{"compound": "B1 LaN", "method": "PBE", "Voigt–Reuss–Hill shear modulus [GPa]": 66.88, "E_VRH [GPa]": 169.6, "second-order elastic constant C11 [GPa]": 202.7, "second-order elastic constant C12 [GPa]": 81.60, "second-order elastic constant C44 [GPa]": 71.49, "Voigt-Reuss-Hill Poisson ratio ν_VRH": 0.268}
{"compound": "GaB₂AsSb₂", "space_group": "P3m1, No. 156", "method": "PET-OMat-S (machine-learned potential)", "Voigt–Reuss–Hill shear modulus [GPa]": 34.69, "E_VRH [GPa]": 90.07, "second-order elastic constant C11 [GPa]": 114.2, "second-order elastic constant C12 [GPa]": 32.63, "second-order elastic constant C13 [GPa]": 64.43, "second-order elastic constant C33 [GPa]": 136.3}
{"compound": "Mg4TeSeS2", "space_group": "Cm", "method": "SevenNet-l3i5 (machine-learned potential)", "Voigt–Reuss–Hill shear modulus [GPa]": 16.83, "E_VRH [GPa]": 44.81, "Voigt-Reuss-Hill Poisson ratio ν_VRH": 0.331, "longitudinal sound speed in the polycrystalline material [km s⁻¹]": 4.819, "v_t (polycrystal) [km s⁻¹]": 2.420, "Debye temperature Θ_D from the average sound velocity [K]": 270.8}
{"compound": "Hf₂NbMoN₄", "space_group": "P-6m2, No. 187", "method": "PET-OMAD-S (machine-learned potential)", "Voigt–Reuss–Hill shear modulus [GPa]": 131.2, "E_VRH [GPa]": 339.6, "second-order elastic constant C11 [GPa]": 452.0, "second-order elastic constant C12 [GPa]": 179.6, "second-order elastic constant C13 [GPa]": 188.5, "second-order elastic constant C33 [GPa]": 457.0}
{"compound": "GaAlN₂", "space_group": "R3m, No. 160", "method": "PBEsol", "Voigt–Reuss–Hill shear modulus [GPa]": 83.12, "E_VRH [GPa]": 211.2, "second-order elastic constant C11 [GPa]": 313.1, "second-order elastic constant C12 [GPa]": 93.56, "second-order elastic constant C13 [GPa]": 37.05}
{"compound": "NiCuAl₄", "space_group": "P4/mmm, No. 123", "method": "MACE-MPA-0 (machine-learned potential)", "Voigt–Reuss–Hill shear modulus [GPa]": 51.27, "E_VRH [GPa]": 132.1, "second-order elastic constant C11 [GPa]": 196.8, "second-order elastic constant C12 [GPa]": 38.39, "second-order elastic constant C13 [GPa]": 67.08, "second-order elastic constant C33 [GPa]": 200.4}
{"compound": "RbWN₂F", "space_group": "P4/mmm, No. 123", "method": "PET-MAD-S 1.6 (machine-learned potential)", "Voigt–Reuss–Hill shear modulus [GPa]": 114.3, "E_VRH [GPa]": 273.8, "second-order elastic constant C11 [GPa]": 467.5, "second-order elastic constant C12 [GPa]": 84.09, "second-order elastic constant C13 [GPa]": 38.42, "second-order elastic constant C33 [GPa]": 213.2}
{"compound": "Y₃AlN₄", "space_group": "P3m1, No. 156", "system": "keeping the In₃AlN₄ lattice", "method": "PET-OMAD-S (machine-learned potential)", "Voigt–Reuss–Hill shear modulus [GPa]": 22.71, "E_VRH [GPa]": 65.50, "second-order elastic constant C11 [GPa]": 222.9, "second-order elastic constant C12 [GPa]": 171.1, "second-order elastic constant C13 [GPa]": 165.7, "second-order elastic constant C33 [GPa]": 242.4}
{"compound": "Sn2TiGeS4Se4", "space_group": "C2", "method": "PET-OMAD-S (machine-learned potential)", "Voigt–Reuss–Hill shear modulus [GPa]": 9.82, "E_VRH [GPa]": 24.27, "Voigt-Reuss-Hill Poisson ratio ν_VRH": 0.236, "longitudinal sound speed in the polycrystalline material [km s⁻¹]": 2.623, "v_t (polycrystal) [km s⁻¹]": 1.542, "Debye temperature Θ_D from the average sound velocity [K]": 169.9}
{"compound": "wurtzite AlAs", "space_group": "P63mc", "method": "PET-OMAD-S (machine-learned potential)", "Voigt–Reuss–Hill shear modulus [GPa]": 35.32, "E_VRH [GPa]": 90.76, "second-order elastic constant C11 [GPa]": 121.9, "second-order elastic constant C12 [GPa]": 52.88, "second-order elastic constant C13 [GPa]": 35.54, "second-order elastic constant C33 [GPa]": 141.2, "expt.": "AlAs (F-43m): shear modulus 44 GPa, Young's modulus 116 GPa"}
{"compound": "zinc blende SiGe", "space_group": "F-43m, No. 216", "method": "GFN1-xTB (tight binding)", "Voigt–Reuss–Hill shear modulus [GPa]": 39.00, "E_VRH [GPa]": 99.98, "second-order elastic constant C11 [GPa]": 114.2, "second-order elastic constant C12 [GPa]": 57.36, "second-order elastic constant C44 [GPa]": 48.20}
{"compound": "SrSc₂PbO₆", "space_group": "P4/mmm, No. 123", "method": "MACE-MPA-0 (machine-learned potential)", "Voigt–Reuss–Hill shear modulus [GPa]": 43.05, "E_VRH [GPa]": 115.8, "second-order elastic constant C11 [GPa]": 218.3, "second-order elastic constant C12 [GPa]": 88.56, "second-order elastic constant C13 [GPa]": 67.75, "second-order elastic constant C33 [GPa]": 236.5}
{"compound": "SrPbZr₂O₆", "space_group": "Pmm2, No. 25", "method": "MACE-MPA-0 (machine-learned potential)", "Voigt–Reuss–Hill shear modulus [GPa]": 50.77, "E_VRH [GPa]": 134.4, "Voigt-Reuss-Hill Poisson ratio ν_VRH": 0.324, "longitudinal sound speed in the polycrystalline material [km s⁻¹]": 5.552, "v_t (polycrystal) [km s⁻¹]": 2.834, "Debye temperature Θ_D from the average sound velocity [K]": 382.8}
{"compound": "AuLiZn₂", "space_group": "Fm-3m, No. 225", "system": "keeping the AuScZn₂ lattice", "method": "PET-OMAD-S (machine-learned potential)", "Voigt–Reuss–Hill shear modulus [GPa]": 15.82, "E_VRH [GPa]": 43.24, "second-order elastic constant C11 [GPa]": 55.98, "second-order elastic constant C12 [GPa]": 53.21, "second-order elastic constant C44 [GPa]": 46.28, "Voigt-Reuss-Hill Poisson ratio ν_VRH": 0.367}
{"compound": "Be12Ta", "space_group": "I4/mmm", "method": "PET-OMat-S (machine-learned potential)", "Voigt–Reuss–Hill shear modulus [GPa]": 142.3, "E_VRH [GPa]": 316.4, "second-order elastic constant C11 [GPa]": 367.3, "second-order elastic constant C12 [GPa]": -3.99, "second-order elastic constant C13 [GPa]": 56.57, "second-order elastic constant C33 [GPa]": 271.1, "expt.": "Young's modulus 310 GPa (ceramic, 298 K)"}
{"compound": "ScYN2", "space_group": "C2", "method": "PBE", "Voigt–Reuss–Hill shear modulus [GPa]": 129.3, "E_VRH [GPa]": 310.9}
{"compound": "Al3NAs2", "space_group": "I-4m2", "method": "PBEsol", "Voigt–Reuss–Hill shear modulus [GPa]": 46.81, "E_VRH [GPa]": 120.7, "second-order elastic constant C11 [GPa]": 179.0, "second-order elastic constant C12 [GPa]": 55.77, "second-order elastic constant C13 [GPa]": 72.82}
{"compound": "Sc2GaBi3", "space_group": "P-6m2", "method": "PET-OMat-S (machine-learned potential)", "Voigt–Reuss–Hill shear modulus [GPa]": 8.90, "E_VRH [GPa]": 25.03, "second-order elastic constant C11 [GPa]": 50.93, "second-order elastic constant C12 [GPa]": 49.22, "second-order elastic constant C13 [GPa]": 28.68, "second-order elastic constant C33 [GPa]": 89.86}
{"compound": "Cd₆As₃Sb", "space_group": "R-3m, No. 166", "method": "MACE-MPA-0 (machine-learned potential)", "Voigt–Reuss–Hill shear modulus [GPa]": 9.18, "E_VRH [GPa]": 25.62, "second-order elastic constant C11 [GPa]": 62.27, "second-order elastic constant C12 [GPa]": 39.20, "second-order elastic constant C13 [GPa]": 31.78, "second-order elastic constant C33 [GPa]": 45.35}
{"compound": "Ga2Al3As5", "space_group": "R3m", "method": "PET-MAD-S 1.6 (machine-learned potential)", "Voigt–Reuss–Hill shear modulus [GPa]": 39.93, "E_VRH [GPa]": 99.90, "second-order elastic constant C11 [GPa]": 127.9, "second-order elastic constant C12 [GPa]": 40.15, "second-order elastic constant C13 [GPa]": 32.07, "second-order elastic constant C33 [GPa]": 136.9}
{"compound": "YScInN₃", "space_group": "P3m1, No. 156", "method": "SevenNet-0+D3(BJ) (machine-learned potential)", "Voigt–Reuss–Hill shear modulus [GPa]": 78.72, "E_VRH [GPa]": 202.8, "second-order elastic constant C11 [GPa]": 275.3, "second-order elastic constant C12 [GPa]": 115.3, "second-order elastic constant C13 [GPa]": 97.94, "second-order elastic constant C33 [GPa]": 263.4}
{"compound": "Nb", "system": "at p = 2 GPa", "method": "PET-MAD-S 1.6 (machine-learned potential)", "Voigt–Reuss–Hill shear modulus [GPa]": 8.92, "E_VRH [GPa]": 26.05, "second-order elastic constant C11 [GPa]": 148.2, "second-order elastic constant C12 [GPa]": 92.92, "second-order elastic constant C44 [GPa]": 3.16, "Voigt-Reuss-Hill Poisson ratio ν_VRH": 0.461, "expt.": "Nb (Im-3m) at ambient pressure: C11 247 GPa (single crystal, 300 K), Poisson's ratio 0.38 (annealed); Nb (bcc, Im-3m) at ambient pressure: shear modulus 37.5 GPa (polycrystal, 298 K, commercial purity), Young's modulus 103 GPa (298 K), C44 28 GPa (single crystal, ultrasonic); Nb (cubic, Im-3m) at ambient pressure: C12 134 GPa (single crystal, 298 K)"}
{"compound": "Cd2SeTe", "space_group": "R3m", "method": "Stillinger-Weber (force field)", "Voigt–Reuss–Hill shear modulus [GPa]": 24.30, "E_VRH [GPa]": 62.26, "energy per atom referenced to the P-4m2 structure [meV/atom]": 6.38}
{"compound": "In₂GaPAs₂", "space_group": "P3m1, No. 156", "method": "PBEsol", "Voigt–Reuss–Hill shear modulus [GPa]": 31.76, "E_VRH [GPa]": 81.45, "second-order elastic constant C11 [GPa]": 109.6, "second-order elastic constant C12 [GPa]": 41.10, "second-order elastic constant C13 [GPa]": 34.45, "second-order elastic constant C33 [GPa]": 122.3}
{"compound": "Fe₂PtPd", "space_group": "I4/mmm, No. 139", "method": "EAM (force field)", "Voigt–Reuss–Hill shear modulus [GPa]": 55.79, "E_VRH [GPa]": 152.8, "second-order elastic constant C11 [GPa]": 256.5, "second-order elastic constant C12 [GPa]": 172.2, "second-order elastic constant C13 [GPa]": 179.1, "second-order elastic constant C33 [GPa]": 201.5}
{"compound": "Ga₃As₂Sb", "space_group": "I-4m2, No. 119", "method": "r2SCAN", "Voigt–Reuss–Hill shear modulus [GPa]": 40.79, "E_VRH [GPa]": 101.2, "second-order elastic constant C11 [GPa]": 125.9, "second-order elastic constant C12 [GPa]": 23.21, "second-order elastic constant C13 [GPa]": 45.50}
{"compound": "YCo₄Ni", "space_group": "P-6m2, No. 187", "method": "SevenNet-0 (machine-learned potential)", "Voigt–Reuss–Hill shear modulus [GPa]": 50.68, "E_VRH [GPa]": 136.4, "second-order elastic constant C11 [GPa]": 198.9, "second-order elastic constant C12 [GPa]": 116.8, "second-order elastic constant C13 [GPa]": 111.2, "second-order elastic constant C33 [GPa]": 260.6}
{"compound": "MgHfO₃", "space_group": "R32, No. 155", "method": "MACE-MPA-0+D3(BJ) (machine-learned potential)", "Voigt–Reuss–Hill shear modulus [GPa]": 77.85, "E_VRH [GPa]": 200.5, "second-order elastic constant C11 [GPa]": 269.3, "second-order elastic constant C12 [GPa]": 115.5, "second-order elastic constant C13 [GPa]": 98.63, "second-order elastic constant C33 [GPa]": 254.8}
{"compound": "ZrTiH₂", "space_group": "Pm, No. 6", "method": "PET-MAD-S 1.6 (machine-learned potential)", "Voigt–Reuss–Hill shear modulus [GPa]": 45.32, "E_VRH [GPa]": 118.7}
{"compound": "Al₃GaP₄", "space_group": "P-43m, No. 215", "method": "PBE", "Voigt–Reuss–Hill shear modulus [GPa]": 48.03, "E_VRH [GPa]": 120.4, "second-order elastic constant C11 [GPa]": 125.4, "second-order elastic constant C12 [GPa]": 59.11, "second-order elastic constant C44 [GPa]": 61.57}
{"compound": "Bi₃Sb₅", "space_group": "R3m, No. 160", "method": "SevenNet-l3i5 (machine-learned potential)", "Voigt–Reuss–Hill shear modulus [GPa]": 13.04, "E_VRH [GPa]": 35.20, "second-order elastic constant C11 [GPa]": 63.37, "second-order elastic constant C12 [GPa]": 29.66, "second-order elastic constant C13 [GPa]": 32.10, "second-order elastic constant C33 [GPa]": 43.46}
{"compound": "rock salt ScN", "space_group": "Fm-3m, No. 225", "method": "revTPSS", "Voigt–Reuss–Hill shear modulus [GPa]": 165.6, "E_VRH [GPa]": 392.3, "second-order elastic constant C11 [GPa]": 426.4, "second-order elastic constant C12 [GPa]": 97.97, "second-order elastic constant C44 [GPa]": 166.5, "Voigt-Reuss-Hill Poisson ratio ν_VRH": 0.185}